Computed values

| compound | case | method | remark | energy of formation from H2(g) [eV] | adsorption energy difference from the bare surface (positive if weaker) [eV] |
|---|---|---|---|---|---|
| atomic H adsorbed on Ru(0001) precovered with 6.9 Cl per nm² | 1.02 nm² cell | rev-vdW-DF2 | this method missed its lab check on clean surfaces | -0.29 | 0.32 |